Relaxed structures from a DFT study of HF adsorbed on Al-terminated Ni2Al3(10-11)

They can include metastable forms and reference structures, such as a clean host or a free molecule. Learned potentials proposed many of the starting structures, and made any amorphous part.

A slab (Al60FHNi30), relaxed in rev-vdW-DF2 with the first 50 atoms held:
92
Lattice="11.7163 0 0 -5.5533 10.3166 0 0 0 25" pbc="T T F"
Al 5.361 1.13 6
Al 1.908 3.193 6
Al -1.546 5.256 6
Al 6.716 7.32 6
Al 3.262 9.383 6
Al 2.685 0.572 6.107
Al 8.154 1.882 6.054
Al -0.769 2.635 6.107
Al 4.7 3.946 6.054
Al 7.493 4.698 6.107
Al 1.246 6.009 6.054
Al 4.039 6.762 6.107
Al -2.208 8.072 6.054
Al 0.585 8.825 6.107
Al 6.055 10.136 6.054
Ni 9.837 0.777 7.418
Ni 6.383 2.841 7.418
Ni 2.929 4.904 7.418
Ni -0.524 6.967 7.418
Ni -3.978 9.031 7.418
Ni 7.162 0.221 7.528
Ni 3.708 2.284 7.528
Ni 0.254 4.348 7.528
Ni -3.2 6.411 7.528
Ni 5.063 8.474 7.528
Al 2.598 0.427 8.839
Al -0.856 2.49 8.839
Al 7.407 4.553 8.839
Al 3.953 6.617 8.839
Al 0.499 8.68 8.839
Al 5.391 1.179 8.892
Al 8.184 1.932 8.946
Al 1.937 3.243 8.892
Al 4.73 3.995 8.946
Al -1.517 5.306 8.892
Al 1.276 6.059 8.946
Al 6.746 7.369 8.892
Al -2.178 8.122 8.946
Al 3.292 9.433 8.892
Al 6.085 10.185 8.946
Ni 7.074 0.074 10.257
Ni 3.62 2.138 10.257
Ni 0.166 4.201 10.257
Ni -3.287 6.264 10.257
Ni 4.975 8.328 10.257
Ni 0.945 1.582 10.366
Ni 9.207 3.645 10.366
Ni 5.753 5.708 10.366
Ni 2.299 7.771 10.366
Ni -1.155 9.835 10.366
Al 8.101 1.8 11.643
Al 1.199 5.923 11.642
Al -2.267 7.993 11.64
Al 6.013 10.045 11.64
Al 2.614 0.453 11.727
Al -0.839 2.509 11.711
Al 4.644 3.852 11.661
Al 7.412 4.562 11.698
Al 3.958 6.625 11.699
Al 0.508 8.703 11.711
Al 5.421 1.218 11.767
Al 1.957 3.288 11.766
Al -1.492 5.351 11.763
Al 6.76 7.392 11.808
Al 3.319 9.476 11.764
Ni 0.836 1.387 13.207
Ni 9.113 3.461 13.19
Ni 5.64 5.518 13.181
Ni 2.182 7.601 13.19
Ni -1.274 9.646 13.207
Ni 9.881 0.87 13.267
Ni 6.416 2.938 13.279
Ni 2.999 4.979 13.279
Ni -0.464 7.05 13.266
Ni -3.938 9.098 13.292
Al 7.977 1.629 14.414
Al 7.578 4.796 14.421
Al 1.107 5.733 14.413
Al 4.084 6.882 14.422
Al -2.381 7.756 14.404
Al 5.86 9.835 14.406
Al 2.709 0.613 14.492
Al 5.323 1.13 14.462
Al -0.714 2.697 14.468
Al 1.926 3.159 14.462
Al 4.566 3.721 14.527
Al -1.516 5.223 14.463
Al 0.614 8.903 14.468
Al 3.218 9.394 14.464
Al 6.689 7.277 14.556
H 5.492 5.306 16.205
F 5.018 4.484 16.472

A slab (Al60FHNi30), relaxed in rev-vdW-DF2 with the first 50 atoms held:
92
Lattice="11.7163 0 0 -5.5533 10.3166 0 0 0 25" pbc="T T F"
Al 5.361 1.13 6
Al 1.908 3.193 6
Al -1.546 5.256 6
Al 6.716 7.32 6
Al 3.262 9.383 6
Al 2.685 0.572 6.107
Al 8.154 1.882 6.054
Al -0.769 2.635 6.107
Al 4.7 3.946 6.054
Al 7.493 4.698 6.107
Al 1.246 6.009 6.054
Al 4.039 6.762 6.107
Al -2.208 8.072 6.054
Al 0.585 8.825 6.107
Al 6.055 10.136 6.054
Ni 9.837 0.777 7.418
Ni 6.383 2.841 7.418
Ni 2.929 4.904 7.418
Ni -0.524 6.967 7.418
Ni -3.978 9.031 7.418
Ni 7.162 0.221 7.528
Ni 3.708 2.284 7.528
Ni 0.254 4.348 7.528
Ni -3.2 6.411 7.528
Ni 5.063 8.474 7.528
Al 2.598 0.427 8.839
Al -0.856 2.49 8.839
Al 7.407 4.553 8.839
Al 3.953 6.617 8.839
Al 0.499 8.68 8.839
Al 5.391 1.179 8.892
Al 8.184 1.932 8.946
Al 1.937 3.243 8.892
Al 4.73 3.995 8.946
Al -1.517 5.306 8.892
Al 1.276 6.059 8.946
Al 6.746 7.369 8.892
Al -2.178 8.122 8.946
Al 3.292 9.433 8.892
Al 6.085 10.185 8.946
Ni 7.074 0.074 10.257
Ni 3.62 2.138 10.257
Ni 0.166 4.201 10.257
Ni -3.287 6.264 10.257
Ni 4.975 8.328 10.257
Ni 0.945 1.582 10.366
Ni 9.207 3.645 10.366
Ni 5.753 5.708 10.366
Ni 2.299 7.771 10.366
Ni -1.155 9.835 10.366
Al 8.105 1.797 11.643
Al 4.647 3.864 11.639
Al 1.2 5.923 11.639
Al -2.259 7.989 11.643
Al 2.609 0.444 11.713
Al -0.846 2.507 11.713
Al 7.419 4.575 11.713
Al 3.974 6.653 11.733
Al 0.512 8.701 11.713
Al 6.004 10.05 11.653
Al 5.414 1.22 11.768
Al 1.961 3.282 11.775
Al -1.492 5.345 11.768
Al 6.776 7.414 11.751
Al 3.316 9.481 11.751
Ni 0.839 1.404 13.211
Ni 9.094 3.462 13.197
Ni 5.636 5.519 13.193
Ni 2.189 7.578 13.193
Ni -1.262 9.649 13.197
Ni 9.896 0.849 13.284
Ni 6.435 2.917 13.27
Ni 2.981 4.991 13.282
Ni -0.482 7.048 13.27
Ni -3.943 9.117 13.284
Al 8 1.606 14.422
Al 4.534 3.657 14.415
Al 1.071 5.726 14.415
Al 6.7 7.289 14.431
Al -2.378 7.806 14.422
Al 3.243 9.354 14.431
Al 2.739 0.643 14.467
Al 5.364 1.098 14.472
Al -0.732 2.716 14.467
Al 1.897 3.175 14.483
Al 7.523 4.759 14.468
Al -1.576 5.244 14.472
Al 4.079 6.829 14.519
Al 0.625 8.88 14.468
Al 5.935 9.935 14.487
H 5.246 8.781 16.387
F 5.743 9.613 16.596

A slab (Al60FHNi30), relaxed in rev-vdW-DF2 with the first 50 atoms held:
92
Lattice="11.7163 0 0 -5.5533 10.3166 0 0 0 25" pbc="T T F"
Al 5.361 1.13 6
Al 1.908 3.193 6
Al -1.546 5.256 6
Al 6.716 7.32 6
Al 3.262 9.383 6
Al 2.685 0.572 6.107
Al 8.154 1.882 6.054
Al -0.769 2.635 6.107
Al 4.7 3.946 6.054
Al 7.493 4.698 6.107
Al 1.246 6.009 6.054
Al 4.039 6.762 6.107
Al -2.208 8.072 6.054
Al 0.585 8.825 6.107
Al 6.055 10.136 6.054
Ni 9.837 0.777 7.418
Ni 6.383 2.841 7.418
Ni 2.929 4.904 7.418
Ni -0.524 6.967 7.418
Ni -3.978 9.031 7.418
Ni 7.162 0.221 7.528
Ni 3.708 2.284 7.528
Ni 0.254 4.348 7.528
Ni -3.2 6.411 7.528
Ni 5.063 8.474 7.528
Al 2.598 0.427 8.839
Al -0.856 2.49 8.839
Al 7.407 4.553 8.839
Al 3.953 6.617 8.839
Al 0.499 8.68 8.839
Al 5.391 1.179 8.892
Al 8.184 1.932 8.946
Al 1.937 3.243 8.892
Al 4.73 3.995 8.946
Al -1.517 5.306 8.892
Al 1.276 6.059 8.946
Al 6.746 7.369 8.892
Al -2.178 8.122 8.946
Al 3.292 9.433 8.892
Al 6.085 10.185 8.946
Ni 7.074 0.074 10.257
Ni 3.62 2.138 10.257
Ni 0.166 4.201 10.257
Ni -3.287 6.264 10.257
Ni 4.975 8.328 10.257
Ni 0.945 1.582 10.366
Ni 9.207 3.645 10.366
Ni 5.753 5.708 10.366
Ni 2.299 7.771 10.366
Ni -1.155 9.835 10.366
Al 8.103 1.799 11.644
Al 1.197 5.924 11.643
Al -2.261 7.99 11.639
Al 6.008 10.05 11.639
Al 2.62 0.463 11.733
Al -0.842 2.511 11.713
Al 4.649 3.86 11.653
Al 7.417 4.57 11.713
Al 3.963 6.634 11.714
Al 0.511 8.702 11.713
Al 5.422 1.224 11.751
Al 1.962 3.291 11.751
Al -1.494 5.347 11.768
Al 6.769 7.409 11.775
Al 3.317 9.472 11.768
Ni 0.834 1.388 13.193
Ni 9.1 3.459 13.197
Ni 5.647 5.531 13.211
Ni 2.186 7.588 13.197
Ni -1.272 9.646 13.193
Ni 9.88 0.858 13.27
Ni 6.419 2.927 13.284
Ni 2.989 4.976 13.284
Ni -0.473 7.043 13.27
Ni -3.926 9.117 13.282
Al 5.345 1.099 14.432
Al 7.984 1.617 14.422
Al 1.888 3.164 14.431
Al 1.093 5.733 14.422
Al -2.374 7.784 14.415
Al 5.879 9.852 14.415
Al 2.725 0.639 14.519
Al -0.73 2.69 14.468
Al 4.581 3.746 14.487
Al 7.548 4.77 14.467
Al -1.544 5.224 14.472
Al 4.076 6.844 14.467
Al 6.705 7.302 14.483
Al 0.615 8.886 14.468
Al 3.232 9.37 14.472
H 3.889 2.59 16.382
F 4.387 3.423 16.592
